Calculated properties

Compound & Space group & Case & Method & Enthalpy of formation [eV/atom] \\
\hline
Hf2Zr2CN3 & C2/m, no. 12 & m/n superlattice, m = 2, n = 2 & r2SCAN meta-GGA & -1.82 \\
LiAl3 & I4/mmm, no. 139 & - & DFT (PBEsol) & -0.08 \\